Computed values

We ran r2SCAN on SbAsTe3 in P21/m and found that its density is 5.862 g cm⁻³, its nearest-neighbor distance averaged over all atoms is 2.850 Å, its unit-cell edge length a is 7.219 Å, its unit-cell parameter b is 4.153 Å, its lattice parameter c is 11.14 Å and its lattice parameter β (conventional cell) is 100.5 °.

When Mg₄NiPd₂Ag in No. 166 is calculated with r2SCAN, the density is 6.281 g cm⁻³, the nearest-neighbor distance averaged over all atoms is 2.667 Å, the unit-cell edge length a is 4.464 Å, the lattice parameter c is 21.91 Å and the average distance from the Ni site to its 8 nearest neighbors is 2.690 Å.

We ran r2SCAN on PrAg₇O₁₂ in No. 204 (+2.25% uniaxial strain along [110]) and found that its density is 7.420 g cm⁻³, its nearest-neighbor distance averaged over all atoms is 2.083 Å, its smallest first-neighbour distance of praseodymium is 2.687 Å, its longest center-to-vertex distance in the Pr coordination polyhedron is 2.741 Å and its mean transverse normal strain is -0.805 %.

We ran rev-vdW-DF2 on rhenium ditelluride in No. 187 and found that its density is 9.356 g cm⁻³, its nearest-neighbor distance averaged over all atoms is 2.703 Å, its unit-cell edge length a is 3.702 Å, its lattice parameter c is 26.40 Å and its average distance from the Re site to its 6 nearest neighbors is 2.703 Å. Measurements on ReTe2 (orthorhombic, Pbca) find a density of 9.712 g/cm³ (calculated from lattice constants).

We ran PBEsol on neptunium diselenide in No. 129 and found that its density is 10.12 g cm⁻³, its nearest-neighbor distance averaged over all atoms is 2.905 Å, its unit-cell edge length a is 4.038 Å, its lattice parameter c is 7.949 Å and its mean first-shell distance ⟨R⟩ for the Se site is 2.918 Å.

When La₂Pd₄Pt₂In in No. 12 is calculated with r2SCAN, the density is 11.13 g cm⁻³, the nearest-neighbor distance averaged over all atoms is 2.740 Å, the unit-cell edge length a is 9.957 Å, the unit-cell parameter b is 5.762 Å, the lattice parameter c is 6.490 Å and the lattice parameter β (conventional cell) is 104.4 °.

We ran r2SCAN on In₂AlSb₃ in No. 139 and found that its density is 6.454 g cm⁻³, its nearest-neighbor distance averaged over all atoms is 2.921 Å, its unit-cell edge length a is 4.224 Å, its lattice parameter c is 17.93 Å and its average distance from the Sb site to its 6 nearest neighbors is 2.990 Å.

We ran PBEsol on Li2BrI in P4/mmm and found that its density is 3.956 g cm⁻³, its nearest-neighbor distance averaged over all atoms is 2.839 Å, its unit-cell edge length a is 4.040 Å, its lattice parameter c is 5.677 Å and its average distance from the Li site to its 6 nearest neighbors is 2.851 Å.

We ran PBEsol on Mn2Co3GaS8 in R-3m (remark: not the ground state) and found that its density is 4.595 g cm⁻³, its nearest-neighbor distance averaged over all atoms is 2.263 Å, its unit-cell edge length a is 6.769 Å, its lattice parameter c is 16.75 Å and its average distance from the Co site to its 6 nearest neighbors is 2.250 Å.

When Ta₂Ir₅Fe in No. 38 is calculated with PBEsol, the density is 20.05 g cm⁻³, the nearest-neighbor distance averaged over all atoms is 2.679 Å, the unit-cell edge length a is 4.401 Å, the unit-cell parameter b is 5.475 Å, the lattice parameter c is 9.477 Å and the average distance from the Fe site to its 12 nearest neighbors is 2.712 Å.

When Sn2BiSbTe5 in P1 (P1 order with 67% unlike pairs) is calculated with r2SCAN, the density is 6.396 g cm⁻³, the nearest-neighbor distance averaged over all atoms is 2.980 Å, the unit-cell edge length a is 7.702 Å, the unit-cell parameter b is 7.723 Å and the lattice parameter c is 11.79 Å.

When MoRuCo₂ in No. 139 is calculated with PBEsol, the density is 10.84 g cm⁻³, the nearest-neighbor distance averaged over all atoms is 2.566 Å, the unit-cell edge length a is 3.629 Å, the lattice parameter c is 7.326 Å and the average distance from the Mo site to its 12 nearest neighbors is 2.574 Å.

When Nb₃Cr in No. 71 is calculated with r2SCAN, the density is 8.366 g cm⁻³, the nearest-neighbor distance averaged over all atoms is 2.690 Å, the unit-cell edge length a is 3.180 Å, the unit-cell parameter b is 4.557 Å, the lattice parameter c is 9.059 Å and the closest interatomic contact involving chromium is 2.660 Å.

We ran r2SCAN on HgBe3S3Te in P3m1 and found that its density is 4.898 g cm⁻³, its nearest-neighbor distance averaged over all atoms is 2.209 Å, its unit-cell edge length a is 3.744 Å, its lattice parameter c is 12.61 Å and its average distance from the Be site to its 4 nearest neighbors is 2.267 Å.

When In₂Sb₂Al₃As₇ in No. 160 is calculated with r2SCAN, the density is 4.646 g cm⁻³, the nearest-neighbor distance averaged over all atoms is 2.545 Å, the unit-cell edge length a is 4.117 Å, the lattice parameter c is 78.79 Å and the average distance from the Sb site to its 4 nearest neighbors is 2.866 Å.

When Ca₄Ir₄Si₃Ge in No. 146 is calculated with r2SCAN, the density is 7.041 g cm⁻³, the nearest-neighbor distance averaged over all atoms is 2.554 Å, the unit-cell edge length a is 9.024 Å, the lattice parameter c is 10.90 Å and the average distance from the Ir site to its 3 nearest neighbors is 2.307 Å.